## (001)-oriented GdFeO3-type TiYO3 surface, 7.8 Å thin film
MACE-MPA-0 (machine-learned potential) results
surface energy γ: 1.03 J/m2

## Pt (space group Fm-3m, no. 225), Ni at a substitutional site (Ni_Pt), 6.25% Ni-doped
r²SCAN results
D(E) averaged from about 0.4 eV below to about 0.4 eV above EF: 1.535 states/eV per atom

## (11-20)-oriented wurtzite GaAs surface (space group P6_3mc, no. 186), 4.0 Å thin film
GGA-PBEsol results
ionisation energy: 5.53 eV
expt.: GaAs (F-43m): ionisation energy 5.5 eV (photoemission threshold)

## (11-20)-oriented Ge4Si3C surface (space group P3m1, no. 156), 3.8 Å thin film
GGA-PBE results
avg. NN distance rNN: 2.182 angstrom
extent of the slab's atomic coordinates along the surface normal: 2.603 angstrom
shortest interatomic distance d_min: 1.903 angstrom

## BiSbTe3, Cl substituting for Te (next to 2 Bi and 1 Sb) in a sheet, 1 in 12
GGA-PBE results
a: 4.342 angstrom
length of lattice vector b: 7.741 angstrom
thickness d from the bottommost to the topmost atom: 7.418 angstrom
mean distance between the dopant and its 3 nearest neighbours: 2.995 angstrom
change in the in-plane area per atom: 1.618 %

## hafnium zirconium nitride (Hf2ZrN2) (space group P2/m, no. 10)
GGA-PBEsol results
formation enthalpy: -1.58 eV/atom

## PtSn2S4Se2, Sb replacing Se (Sb_Se) in a sheet, 1/6 substitution
HSE results
computed width of the largest electronic gap close to EF: 1.195 eV
computed HOMO-LUMO gap: 0.335 eV
largest local spin magnetic moment μ_spin: 0.229 Bohr magnetons

## zinc-blende ZnS (space group F-43m), (110) surface, 5.7 Å film
GGA-PBEsol results
computed band gap: 2.30 eV
expt.: bulk ZnS (sphalerite, F-43m): band gap 3.6 eV

## (11-20)-oriented Ga2CO surface (space group R3m, no. 160), 6.6 Å thin film
GGA-PBE results
E_vac − E_CBM: 5.05 eV

## magnesium aluminum nitride (MgAl2N2) (space group R-3m, no. 166), (11-20) surface plane, 4.5 Å thin film
LDA results
remark: doubtful: it includes the strain energy of another functional's geometry
surface energy γ: 2.28 J/m2

## GeBi2Te4 (space group R3m, no. 160), two-dimensional crystal, layer count 1
PET-OMat-S (machine-learned potential) results
remark: doubtful: it includes the strain energy of another functional's geometry
formation enthalpy: -0.15 eV/atom

## barium thorium bromide (BaThBr6) (space group Pmma, no. 51), neutral Ba self-interstitial (Ba_i), cell size N_atoms = 32
PBE0 results
remark: doubtful: the k-mesh, or the interpolation on it, may be too coarse
computed width of the largest electronic gap close to EF: 3.293 eV
computed HOMO-LUMO gap: 1.776 eV

## 4H-Ge
r2SCAN+D3(BJ) results
computed band gap: 0.27 eV

## gallium phosphide (GaP), slab cut parallel to the (10-10) plane, slab thickness of about 10 Å
rSCAN results
ionisation energy: 5.55 eV

## hexagonal Pd2Ge
r²SCAN results
D(E) averaged from about 0.4 eV below to about 0.4 eV above EF: 0.227 states/eV per atom

## TiTa2Ge2Si4 (space group C2), neutral Ti-on-Si antisite (next to 5 Si, 2 Ta and 3 Ti), 27-atom cell, from the pure elements
PET-OMAD-S (machine-learned potential) results
E_f: 0.88 eV